Computed values

Task: estimate the HISS result for orthorhombic ordered Sn0.4Si0.6 [Imm2] (at 1.5 GPa).
Answer: atomic volume 24.7 A^3/atom

Q: What does DFT-LDA give for In3AlSb3As [Cm] (-1.5% uniaxial strain along [100])?
A: The atomic volume is 30.5 A^3/atom.

Q: What does r²SCAN give for cubic SnC2N4 [Pn-3m]?
A: The atomic volume is 27.7 A^3/atom.

Q: What does GGA-PBEsol give for tetragonal DyIrSi3 [I4mm]?
A: The atomic volume is 16.8 A^3/atom.

Task: estimate the GGA-PBEsol result for orthorhombic Cu2HgSiS4 [Pmn2_1].
Answer: atomic volume 18.8 A^3/atom

Q: What does r²SCAN give for ZrIrPdAl [F-43m]?
A: The atomic volume is 16.2 A^3/atom.

Task: estimate the HSE result for orthorhombic Ba2Au4AlGaGe2 [C222].
Answer: atomic volume 23.2 A^3/atom

Task: estimate the HSE result for RbSeO4 [P-1].
Answer: atomic volume 20.0 A^3/atom

Task: estimate the HISS result for rhombohedral Ti2Nb2Ru [R-3m].
Answer: atomic volume 16.3 A^3/atom

Task: estimate the OFR2 result for CdHf3N4 [Pm-3m].
Answer: atomic volume 11.8 A^3/atom

Q: What does PET-OMat-S (machine-learned potential) give for monoclinic Ge2Sn2S3Se [Pm] (remark: doubtful: it relaxed to a cell whose proportions differ from the given one's by over 8%)?
A: The atomic volume is 26.3 A^3/atom.

Task: estimate the GGA-PBEsol result for CaCoS2O8 [C2/m].
Answer: atomic volume 12.2 A^3/atom

Task: estimate the MS-PBEl result for trigonal Cu2ZrP2 [P-3m1].
Answer: atomic volume 15.4 A^3/atom

Task: estimate the OFR2 result for cubic ScCu4Al [F-43m].
Answer: atomic volume 13.5 A^3/atom

Q: What does GGA-PBEsol give for CsScGeBr6 [P312] (at 2 GPa)?
A: The atomic volume is 32.6 A^3/atom.

Task: estimate the DFT-LDA result for monoclinic Ga2Ge2O7 [C2/m].
Answer: atomic volume 11.0 A^3/atom